- MgZnIn4S8 (space group F-43m): rSCAN (remark: doubtful: it includes the strain energy of another functional's geometry) ΔE$_{mix}$ vs. Fd$\bar{3}$m MgIn$_2$S$_4$ and Fd$\bar{3}$m ZnIn$_2$S$_4$ 2.560 meV/atom